DFT results

When antifluorite K2S is calculated with GGA-PBEsol, the Voigt–Reuss–Hill shear modulus is 10.01 GPa, the aggregate Young's modulus Y (VRH) is 25.75 GPa, the elastic tensor component C11 is 36.03 GPa, the elastic tensor component C12 is 12.09 GPa, the elastic tensor component C44 is 8.88 GPa and the highest Gamma-point phonon wavenumber of the calculated cell is 186.4 cm^-1.

We ran GGA-PBEsol on Nb1 Ru2 Sb2 Ta1 in P-4m2 and found that its Voigt–Reuss–Hill shear modulus is 73.58 GPa, its aggregate Young's modulus Y (VRH) is 195.6 GPa, its highest Gamma-point phonon wavenumber of the calculated cell is 257.5 cm^-1, its ΔH_mix relative to TaRuSb (F-43m) and NbRuSb (F-43m) is -1.038 meV/atom, its νH is 0.329 and its longitudinal wave speed cL in a polycrystal is 5.265 km s⁻¹.